Computed values

Q: What does ωB97M-V without VV10//ωB97X-D3(BJ) give for gaseous C2F4 (name: tetrafluoroethylene)?
A: The net dipole moment is 0.00 D and the rotationally averaged electronic polarisability in the static limit is 4.42 Å3.